| Compound | Space group | System | experimental value | Method | Remark | Result |
|---|---|---|---|---|---|---|
| GaLiS₂ | P3m1, #156 | - | GaLiS2 (Pna21): density 2.94 g/cm³ (calculated X-ray density) | DFT-PBEsol | - | unit-cell edge length a 3.791 Å; length of lattice vector c 6.428 Å; density ρ 2.922 g cm⁻³; ⟨dNN⟩ 2.262 Å; closest atom–atom distance 2.171 Å |
| Nb₂O₈TaV | P-1, #2 | - | - | DFT-PBE | - | volume per atom 12 Å³/atom |
| WMoS3Te | P3m1 | P substituting for S (site 5 of 6), 1 in 18 | - | DFT (LDA) | doubtful: it includes the strain energy of another functional's geometry | substitutional energy 1.6 eV |
| MgMnO₈Rh₄ | F-43m, #216 | - | - | DFT-r2SCAN | - | maximum local spin moment 3.943 μ_B |
| Cl₂F₄Zr₃ | - | two-dimensional crystal | - | HSE06@PBE | - | ionization potential (IP) 4.3 eV |
| NiAs-type PtSb | P6₃/mmc, #194 | (11-20) face, thickness t = 8.5 Å | - | SevenNet-0 (machine-learned potential) | - | surface energy per unit area 0.6 J m-2 |
| ordered Sn₀.₂Si₀.₈C | I-4m2, #119 | Sb_{Sn} defect, substitution level 1/5 | - | DFT-PBE | - | unit-cell edge length a 3.187 Å; length of lattice vector c 22.69 Å; ⟨dNN⟩ (dopant site, 4-fold coordination) 2.114 Å; relative change in volume per atom -0.098 % |
| GeSi₈Sn₃ | P1, #1 | - | - | DFT-PBEsol | - | density ρ 3.872 g cm⁻³; ⟨dNN⟩ 2.407 Å; unit-cell edge length a 6.978 Å; unit-cell edge length b 7.001 Å; length of lattice vector c 7.015 Å; average distance between Ge and its 4 nearest neighbours 2.480 Å |